Simulation summary

When Fr2Na3LiP2 (space group Pm) is calculated with PBEsol, the average nearest-neighbor distance around Na (CN = 6) is 2.892 angstrom and the average nearest-neighbor distance around Li (CN = 6) is 2.809 angstrom.
When Na₂MgZrSe₄ (space group P2/m, monoclinic) is calculated with PBEsol, the average nearest-neighbor distance around Na (CN = 6) is 2.967 angstrom.
When Na₂Li₂NpO₅ (space group Cm, monoclinic) is calculated with PBEsol, the average nearest-neighbor distance around Na (CN = 6) is 2.358 angstrom and the average nearest-neighbor distance around Li (CN = 6) is 2.296 angstrom.
We ran HSE06 on Na2LiSc6Nb3N12 (space group Fmm2) and found that its average nearest-neighbor distance around Na (CN = 6) is 2.340 angstrom.